When Hf4Rh12P in Im-3m is calculated with r2SCAN meta-GGA, the real part of the dielectric function at 633 nm is 13 and the imaginary part of the relative permittivity at 633 nm is 20.
When Ca₂LaAu₃ in Cmmm, no. 65 is calculated with r2SCAN meta-GGA, the real part of the dielectric function at 633 nm is -8.2 and the imaginary part of the relative permittivity at 633 nm is 7.9.
When Hf₆Zn₅Ga in Immm, no. 71 is calculated with r2SCAN meta-GGA, the real part of the dielectric function at 633 nm is 3.6 and the imaginary part of the relative permittivity at 633 nm is 29.
We ran r2SCAN meta-GGA on La3Ag2Zn3 in Cmcm and found that its real part of the dielectric function at 633 nm is -11 and its imaginary part of the relative permittivity at 633 nm is 14.
When Pt₉In₂Bi in P4/mmm, no. 123 is calculated with r2SCAN meta-GGA, the real part of the dielectric function at 633 nm is -0.99 and the imaginary part of the relative permittivity at 633 nm is 41.
When Ac₂Pd₂Au in Cmmm, no. 65 is calculated with r2SCAN meta-GGA, the real part of the dielectric function at 633 nm is -1.8 and the imaginary part of the relative permittivity at 633 nm is 12.
When HfPd₄Zn₂Sn in P4/mmm, no. 123 is calculated with r2SCAN meta-GGA, the real part of the dielectric function at 633 nm is -0.07 and the imaginary part of the relative permittivity at 633 nm is 11.
When ScPd₈ in I4/mmm, no. 139 is calculated with r2SCAN meta-GGA, the real part of the dielectric function at 633 nm is -7.8 and the imaginary part of the relative permittivity at 633 nm is 17.
We ran r2SCAN meta-GGA on Nb₂VRu₅B₂ in P4/mbm, no. 127 and found that its real part of the dielectric function at 633 nm is 27 and its imaginary part of the relative permittivity at 633 nm is 33.
When RhAl2 in I4/mmm is calculated with r2SCAN meta-GGA, the real part of the dielectric function at 633 nm is 13 and the imaginary part of the relative permittivity at 633 nm is 13.
We ran r2SCAN meta-GGA on CaRhIrAs2 in I-4m2 and found that its real part of the dielectric function at 633 nm is 3.4 and its imaginary part of the relative permittivity at 633 nm is 14.
When L10 CoNi is calculated with r2SCAN meta-GGA, the real part of the dielectric function at 633 nm is -8.9 and the imaginary part of the relative permittivity at 633 nm is 23.
When Y₆As₂PS₃ in C2/m, no. 12 is calculated with r2SCAN meta-GGA, the real part of the dielectric function at 633 nm is 2.2 and the imaginary part of the relative permittivity at 633 nm is 0.76.
We ran r2SCAN meta-GGA on Ni3InSnSe2 in R-3m and found that its real part of the dielectric function at 633 nm is 2.8 and its imaginary part of the relative permittivity at 633 nm is 14.
We ran r2SCAN meta-GGA on BaPd₆In₆ in Immm, no. 71 and found that its real part of the dielectric function at 633 nm is -4.3 and its imaginary part of the relative permittivity at 633 nm is 16.
When MgRuB₄ in Pbam, no. 55 is calculated with r2SCAN meta-GGA, the real part of the dielectric function at 633 nm is 7.8 and the imaginary part of the relative permittivity at 633 nm is 16.